| formula | space group | case | functional | result |
|---|---|---|---|---|
| Ta3Ti2CN4 | P-6m2 | on the lattice of Ta3V2CN4 | SCAN | electronic density of states near the Fermi level (within about 0.2 eV) 0.307 states/eV per atom; DOS spin polarization near E_F 45.53 %; highest spin magnetic moment among all atomic sites 0.496 μ_B |
| H5NCl2 | Imm2 | at 4 GPa | PBEsol+D3(BJ) | calculated E_g 6.02 eV |